[WCl5(H2O)]⁻(aq), octahedral, triplet; B3LYP-D4/C-PCM with no outer waters (remark: a species may have a lower form); shortest bond distance d(W–Cl): 2.391 Å; longest W–Cl bond distance: 2.401 Å; W–OH2 bond length: 2.222 Å